{"compound": "hexagonal La2O3", "space_group": "P-3m1", "system": "C on La's site, net spin 0 μB at charge +1 and 1 μB at charge 0", "method": "HSE06", "remark": "one charge is never the lowest (negative U); the host also self-traps holes; such values missed their lab check", "emission bandwidth at 0 K for hole capture by a center of charge 0 [eV]": 0.46}
{"compound": "wurtzite ZnO", "space_group": "P63mc", "system": "C on O's site, charge +3, 1 unpaired electron, C relaxed off the site, like an interstitial beside a vacancy, no free-carrier scattering, 1e20 defects/cm³", "method": "HSE06 (partly with r2SCAN force constants) + T-matrix and Boltzmann transport", "remark": "the same calculation in r2SCAN missed its lab check on dopants that give free carriers; leaves out scattering by the defect's spin or reorientation; the longest shear waves are probably too slow; rough, as an atom is too loosely held to be harmonic", "average phonon-defect scattering rate at 0.5 THz due to the mass difference only [ns⁻¹]": 3.9e-05, "average phonon-defect scattering rate at 1 THz due to the mass difference only [ns⁻¹]": 0.00055}
{"compound": "anatase TiO2", "space_group": "I41/amd", "system": "Co-for-Ti substitution, net spin 4 μB at charge -1 and 3 μB at charge -2", "method": "r2SCAN + one-dimensional multiphonon theory with HSE06 coupling", "remark": "a real capture probably passes through an excited state; the host also self-traps holes; from an extrapolated curve; other routes probably dominate; such values missed their lab check badly, and real capture can be far faster", "direct multiphonon-emission cross section for valence-band hole capture at 300 K, q = -2 [cm²]": 2.8e-19}
{"compound": "reaction of HF with TaO(OH)2–OTaO(OH)2 (model compound for Ta2O5) that cleaves the Ta–O linkage in aqueous solution", "system": "no further explicit waters, etchant at 1 mol/L, a path on which the metal first binds the new group", "method": "LC-ωPBE-D3(BJ)/SMD//B3LYP-D4", "remark": "this method missed its lab check; the change with temperature is unreliable; the metal has fewer neighbors than in many solids, so may react far more easily than its film; the metal may hold too few waters; ωB97M-V's barriers on metals are below measured ones; forms with a further bridge, which can be much lower, were left out", "common logarithm of the transition-state theory (TST) rate per bond per second in 1 molar etchant at 80 °C": 2.1}
{"compound": "the product complex of the gas-phase abstraction MoO2(acac)2 + OH → MoO2(CH3C(O)CHC(CH2)O)(acac) + H2O", "system": "doublet; acac: acetylacetonate", "method": "ωB97X-D3(BJ)", "entropy with respect to the infinitely separated reactants (298 K, 1 bar) [J/(mol K)]": -120.7, "total Hirshfeld charge of the reactant 1 fragment [e]": 0.17, "excess of spin-up over spin-down electrons on the first reactant's atoms": 1.00}
{"compound": "W2C", "space_group": "P-31m", "system": "dissolved Ga, rich limits set by the pure elements or spontaneous vacancies, ignoring other compounds", "method": "RPBE on r2SCAN geometries", "remark": "not checked against measurements", "equilibrium activation energy for diffusion by the interstitial mechanism, relative to its most stable site (W-rich limit) [eV]": 4.33, "equilibrium activation energy for diffusion by the interstitial mechanism, relative to its most stable site (C-rich limit) [eV]": 4.38}
{"compound": "borosilicate glass with an atomic ratio B:Si = 4:15 (modeled as Si30B8O72)", "system": "one He atom, at one cell's lowest site, centred 3.21 Å from the nearest atom of the undisturbed glass, closest contact He to O 3.21 Å", "method": "r2SCAN+rVV10", "remark": "not checked against measurements; the glass is a bond-switching model", "insertion energy (from the gas phase, negative when bound) [eV]": -0.04, "zero-point energy correction to the solution energy [eV]": 0.01}
{"compound": "amorphous In-Ga-Zn oxide (In:Ga:Zn = 1:1:2)", "system": "O atom (neighbours Zn at 1.90 Å (which has 4 O), Zn at 1.93 Å (4 O), In at 2.14 Å (5 O)), defect-free, quenched sample 5, 1 eV broadening, energy scale calibrated to ZnO's measured peak", "method": "LAK with a full core hole on r2SCAN geometries", "remark": "such values missed their lab check; a learned potential made the glass", "rising-edge energy at 0.25 Mb in the O K-edge absorption spectrum [eV]": 531.08, "O K-edge XAS centroid (528–548 eV) [eV]": 538.13, "location of the 1st of 2 maxima in the O K-edge absorption cross-section [eV]": 534.1, "E_peak (O K-edge XAS, 2nd of 2 peaks) [eV]": 536.9}
{"compound": "freestanding (101)-oriented ZrO2 thin film 8 cation layers thick, cut from the ferroelectric orthorhombic Pca2_1 phase", "system": "polar axis c, with 3 H2O taken up on each face and 1 × (H⁺ taken off on the positive face and H⁺ added on the negative face) per 37 Å² cell", "method": "PBEsol on r2SCAN+rVV10 geometries", "remark": "not checked against measurements; the bare film is only metastable", "energy change per cell on H2O uptake, relative to the bare film (negative if favourable) [eV]": -9.124}
{"compound": "single H substituting for one O in amorphous In–Si oxide of composition In:Si = 5:1", "method": "HISS", "remark": "a learned potential made the glass; not checked against measurements; some of its traps are shallow in r2SCAN, and may ionise in a larger cell; leaves out sites that trap nothing; at some sites another trap is over 1 eV lower", "standard deviation of the ε(+1/-1) transition level across defect sites [eV]": 0.35, "σ of ε(+1/-1) over sites, after any downhill hop at each charge [eV]": 0.30}
{"compound": "one excess Ir atom in organosilicate low-k dielectric (SiCOH) with 1/4 of bridges as CH2", "system": "mean over cells' lowest sites", "method": "DD-PBE0 on r2SCAN geometries", "remark": "not checked against measurements; the glass is a bond-switching model; this method may prefer other sites", "(0/+) charge transition level above the VBM [eV]": 4.07, "(-/0) charge transition level above the VBM [eV]": 5.21}
{"compound": "cubic GaAs", "system": "defect pair of a B-for-Ga substitution and antisite As on the Ga sublattice, charge 0", "method": "r2SCAN", "Ga Bader charge averaged over 2 atoms located 3.4 Å from the center of the defect [e]": 0.66, "net atomic charge from Bader analysis for one As atom 4.0 Å from the center of the defect [e]": -0.52, "net atomic charge from Bader analysis for one As atom 4.6 Å from the center of the defect [e]": -0.59, "Ga Bader charge averaged over 2 atoms located 5.1 Å from the center of the defect [e]": 0.66, "Ga Bader charge averaged over 2 atoms located 5.2 Å from the center of the defect [e]": 0.66, "net atomic charge from Bader analysis for one Ga atom 5.9 Å from the center of the defect [e]": 0.65}